DFT results

At the r2SCAN level, a (110)-oriented surface of orthorhombic Mg₂C₃ in Pnnm shows a surface energy of 0.98 J/m².
At the r2SCAN+rVV10 level, triclinic Cu₂ZnSnTe₂Se₂ in P1 shows a density of 5.93 g/cm³, an energy above competing phases of 33 meV/atom and a cohesive energy of 3.32 eV/atom.